Relaxed structures from a DFT study of WCl5 adsorbed on bare InP(110)

They can include metastable forms and reference structures, such as a clean host or a free molecule. Learned potentials proposed many of the starting structures, and made any amorphous part.

A slab (Cl5In30P30W, net moment 1 μB), relaxed in r2SCAN+rVV10 with the first 24 atoms held:
66
Lattice="12.4857 0 0 0 11.7716 0 0 0 30" pbc="T T F"
P 2.082 1.655 5
P 6.243 1.657 5.001
P 10.404 1.655 5
P 2.081 7.543 5.002
P 6.243 7.545 5.001
P 10.405 7.543 5.002
In 0 0.414 5.651
In 4.163 0.413 5.651
In 8.323 0.413 5.651
In 0 6.3 5.651
In 4.162 6.301 5.651
In 8.323 6.301 5.651
In 2.083 2.927 7.23
In 6.243 2.928 7.231
In 10.403 2.927 7.23
In 2.08 8.813 7.234
In 6.243 8.815 7.232
In 10.406 8.813 7.234
P 0 4.403 7.308
P 4.162 4.407 7.311
P 8.323 4.407 7.311
P 0 10.293 7.313
P 4.161 10.292 7.313
P 8.325 10.292 7.313
P 6.243 7.335 9.345
In -0.001 0.034 9.376
In 4.158 0.056 9.37
In 8.328 0.056 9.37
P 2.075 1.527 9.387
P 6.243 1.544 9.415
P 10.409 1.529 9.388
In 0 5.844 9.41
In 4.142 5.849 9.437
In 8.343 5.85 9.437
P 2.074 7.358 9.371
P 10.412 7.358 9.371
In 6.244 9.004 11.261
P 0.001 10.319 11.426
P 4.119 10.327 11.424
P 8.368 10.328 11.424
P 0 4.336 11.491
P 4.151 4.363 11.536
P 8.331 4.367 11.539
In 2.057 8.815 11.48
In 10.43 8.816 11.479
In 2.091 2.842 11.611
In 10.393 2.845 11.612
In 6.241 2.872 11.654
In 0.001 6.294 13.057
In 0.001 0.36 13.18
P 6.238 7.344 13.209
In 4.2 0.263 13.292
In 8.288 0.268 13.289
In 3.915 6.151 13.304
In 8.57 6.159 13.305
P 1.981 7.646 13.733
P 10.507 7.648 13.733
P 2.099 1.567 13.835
P 10.39 1.568 13.834
P 6.243 1.601 13.859
Cl 4.577 9.711 15.189
Cl 7.914 9.711 15.188
W 6.249 8.098 15.443
Cl 4.577 6.211 15.802
Cl 7.922 6.223 15.812
Cl 6.226 8.09 17.733

A slab (Cl5In30P30W, net moment 1 μB), relaxed in r2SCAN+rVV10 with the first 24 atoms held:
66
Lattice="12.4857 0 0 0 11.7716 0 0 0 30" pbc="T T F"
P 2.082 1.655 5
P 6.243 1.657 5.001
P 10.404 1.655 5
P 2.081 7.543 5.002
P 6.243 7.545 5.001
P 10.405 7.543 5.002
In 0 0.414 5.651
In 4.163 0.413 5.651
In 8.323 0.413 5.651
In 0 6.3 5.651
In 4.162 6.301 5.651
In 8.323 6.301 5.651
In 2.083 2.927 7.23
In 6.243 2.928 7.231
In 10.403 2.927 7.23
In 2.08 8.813 7.234
In 6.243 8.815 7.232
In 10.406 8.813 7.234
P 0 4.403 7.308
P 4.162 4.407 7.311
P 8.323 4.407 7.311
P 0 10.293 7.313
P 4.161 10.292 7.313
P 8.325 10.292 7.313
P 2.081 7.334 9.346
In 8.324 0.033 9.375
In 4.167 0.056 9.37
In 12.483 0.056 9.37
P 2.082 1.544 9.415
P 6.248 1.529 9.388
P 10.399 1.527 9.387
In 8.324 5.847 9.412
In 12.467 5.847 9.434
In 4.182 5.85 9.437
P 6.25 7.36 9.37
P 10.4 7.358 9.371
In 2.083 9.003 11.263
P 4.207 10.328 11.425
P 8.327 10.318 11.425
P 12.445 10.327 11.424
P 8.325 4.337 11.491
P 4.171 4.368 11.54
P 12.476 4.362 11.534
In 6.27 8.817 11.478
In 10.383 8.815 11.48
In 6.233 2.846 11.612
In 10.416 2.842 11.61
In 2.082 2.872 11.653
In 8.327 6.295 13.058
In 8.326 0.36 13.179
P 2.077 7.343 13.21
In 0.04 0.264 13.291
In 4.128 0.27 13.288
In 12.242 6.15 13.302
In 4.409 6.161 13.304
P 6.347 7.65 13.732
P 10.309 7.645 13.733
P 6.23 1.569 13.834
P 10.424 1.566 13.834
P 2.083 1.602 13.858
Cl 0.422 9.712 15.186
Cl 3.759 9.708 15.192
W 2.094 8.098 15.445
Cl 0.422 6.204 15.797
Cl 3.768 6.23 15.817
Cl 2.051 8.087 17.734

A slab (Cl5In30P30W, net moment 1 μB), relaxed in r2SCAN+rVV10 with the first 24 atoms held:
66
Lattice="12.4857 0 0 0 11.7716 0 0 0 30" pbc="T T F"
P 2.082 1.655 5
P 6.243 1.657 5.001
P 10.404 1.655 5
P 2.081 7.543 5.002
P 6.243 7.545 5.001
P 10.405 7.543 5.002
In 0 0.414 5.651
In 4.163 0.413 5.651
In 8.323 0.413 5.651
In 0 6.3 5.651
In 4.162 6.301 5.651
In 8.323 6.301 5.651
In 2.083 2.927 7.23
In 6.243 2.928 7.231
In 10.403 2.927 7.23
In 2.08 8.813 7.234
In 6.243 8.815 7.232
In 10.406 8.813 7.234
P 0 4.403 7.308
P 4.162 4.407 7.311
P 8.323 4.407 7.311
P 0 10.293 7.313
P 4.161 10.292 7.313
P 8.325 10.292 7.313
In 4.171 0.041 9.369
In 8.319 0.012 9.396
In 12.475 0.045 9.374
P 2.083 1.526 9.393
P 6.25 1.525 9.394
P 10.392 1.52 9.387
In 4.18 5.871 9.417
In 8.324 5.864 9.408
In 12.475 5.882 9.388
P 2.085 7.36 9.372
P 6.251 7.379 9.39
P 10.398 7.381 9.392
In 2.066 8.941 11.382
P 4.182 10.323 11.418
P 12.454 10.337 11.429
P 0.006 4.362 11.457
P 4.17 4.397 11.518
P 8.332 4.355 11.484
In 6.239 8.814 11.53
In 10.397 8.835 11.522
P 8.315 10.3 11.475
In 2.102 2.878 11.597
In 6.232 2.876 11.602
In 10.416 2.855 11.599
In 12.318 6.244 13.085
In 8.317 6.27 13.103
In 8.329 0.392 13.188
In 4.27 6.249 13.236
In 0.051 0.265 13.31
In 4.128 0.296 13.259
P 2.044 7.461 13.483
P 2.089 1.649 13.814
P 6.226 1.596 13.819
P 10.435 1.593 13.822
P 6.298 7.584 13.788
P 10.354 7.58 13.778
Cl 3.779 9.857 14.999
Cl 0.376 10.086 15.253
W 2.038 8.421 15.801
Cl 3.612 6.767 16.293
Cl 0.336 7.054 16.42
Cl 2.363 9.425 17.847

A slab (Cl5In30P30W, net moment 1 μB), relaxed in r2SCAN+rVV10 with the first 24 atoms held:
66
Lattice="12.4857 0 0 0 11.7716 0 0 0 30" pbc="T T F"
P 2.082 1.655 5
P 6.243 1.657 5.001
P 10.404 1.655 5
P 2.081 7.543 5.002
P 6.243 7.545 5.001
P 10.405 7.543 5.002
In 0 0.414 5.651
In 4.163 0.413 5.651
In 8.323 0.413 5.651
In 0 6.3 5.651
In 4.162 6.301 5.651
In 8.323 6.301 5.651
In 2.083 2.927 7.23
In 6.243 2.928 7.231
In 10.403 2.927 7.23
In 2.08 8.813 7.234
In 6.243 8.815 7.232
In 10.406 8.813 7.234
P 0 4.403 7.308
P 4.162 4.407 7.311
P 8.323 4.407 7.311
P 0 10.293 7.313
P 4.161 10.292 7.313
P 8.325 10.292 7.313
P 2.082 7.308 9.336
In 8.316 0.005 9.401
In 4.177 0.069 9.367
In 12.466 0.063 9.373
P 2.082 1.544 9.416
P 6.256 1.54 9.397
P 10.377 1.516 9.374
In 4.199 5.849 9.441
In 8.333 5.833 9.425
In 12.442 5.855 9.416
P 6.262 7.352 9.374
P 10.392 7.367 9.38
In 2.089 9.11 11.085
P 12.442 10.348 11.431
P 4.223 10.351 11.421
P 0 4.345 11.461
P 8.331 4.346 11.517
In 6.264 8.822 11.466
In 10.424 8.779 11.519
P 8.351 10.29 11.465
In 10.427 2.812 11.599
In 6.223 2.859 11.624
P 4.127 4.39 11.567
In 2.063 2.817 11.692
In 8.326 6.31 13.095
In 8.347 0.375 13.196
Cl 1.968 7.438 13.177
In 0.091 0.202 13.405
In 4.157 0.186 13.431
In 11.969 5.784 13.438
In 4.525 6.077 13.381
P 6.246 1.583 13.821
P 10.459 1.557 13.829
P 10.346 7.607 13.791
P 6.342 7.689 13.762
P 2.118 1.591 13.897
P 3.991 9.813 15.048
Cl 0.422 9.837 15.108
Cl 0.34 4.888 15.435
W 2.371 8.477 15.424
Cl 3.529 6.327 15.722
Cl 1.991 8.485 17.669
